First-principles data

HfGeO₄ (Cmmm), neutral vacancy on the O sublattice (VO) (next to 1 Ge and 2 Hf), -0.8% biaxial epitaxial strain on (010) (ordered-phase indexing), 24-atom simulation cell by PBEsol → average outward movement of the atoms coordinating the defect site -0.139 angstrom, maximum change in position of a host atom 0.495 angstrom
In3Al3P4As2 (Cm), neutral Al-on-In antisite (next to 4 P), 36-atom cell by PBEsol → average outward movement of the atoms coordinating the defect site -0.136 angstrom, maximum change in position of a host atom 0.140 angstrom